WC gives BaMnWO6 (P312, no. 149) (+2% axial strain along [11-20] at fixed cross-section) a net magnetization of 0.33 μB per atom.

HSE06 gives Al2BiSbO8 (Cmmm, no. 65) (lattice fixed to that of Sc2BiSbO8) a computed Eg of 0.87 eV.